DFT results

As1 Sb1 Sr2 Zn1 (Cmc2₁) by r²SCAN+rVV10 => number of electrons in occupied 3d states per Zn atom 10, occupied Zn 3d band center relative to the valence band maximum -7.34 eV, number of electrons in occupied 5s states per Sb atom 1.8, occupied Sb 5s band center relative to the valence band maximum -8.89 eV, number of electrons in occupied 5p states per Sb atom 4.8, occupied Sb 5p band center relative to the valence band maximum -1.78 eV
Al1 Ga2 Rh1 Sc4 (R3̄m) by DFT-r2SCAN => number of electrons in occupied 3d states per Sc atom 1.9, centroid of the occupied Sc 3d PDOS (E_F = 0) -2.18 eV, number of electrons in occupied 4d states per Rh atom 8.4, centroid of the occupied Rh 4d PDOS (E_F = 0) -2.83 eV, number of electrons in occupied 4s states per Ga atom 1.2, centroid of the occupied Ga 4s PDOS (E_F = 0) -6.95 eV